{"formula": "Ba2ZnTeO6", "sg": "Fm-3m", "xc": "r²SCAN+rVV10", "net magnetization [Bohr magnetons per atom]": 0.0}